| compound | symmetry | system | functional | M_tot per cell [Bohr magnetons] | largest atomic spin magnetic moment [Bohr magnetons] |
|---|---|---|---|---|---|
| monoclinic Li5GaS4 | P21/m | I substitutional on S (site 1 of 3), 1-in-16 replacement | GGA-PBEsol | 1 | 0.232 |